First-principles data

| formula | space group | theory | modulus of elasticity in shear [GPa] | Young's modulus E [GPa] | Poisson ratio (ν) | density ρ [g/cm3] | bulk modulus of elasticity [GPa] | AU |
|---|---|---|---|---|---|---|---|---|
| TiCrC2 | P6_3/mmc | r2SCAN meta-GGA | 192 | 461 | 0.20 | 5.65 | 256 | 0.05 |